| Crystal | Symmetry | System | Theory | Result |
|---|---|---|---|---|
| SnGe10Si | P3m1 | neutral Ge-on-Sn antisite, 48-atom cell | DFT (r2SCAN) | mean outward shift of the defect site's first shell of neighbours -0.123 Å; largest shift of a host atom 0.151 Å |
| monoclinic MoTl₂O₄ | No. 5 | Pb_Tl (6-fold site), 1 of 8 replaced | hybrid DFT (HSE06) | computed widest gap near the Fermi level 3.063 eV; computed gap between filled and empty levels 0.673 eV; net spin moment of the cell 1 μB; largest spin moment on one atom 0.202 μB |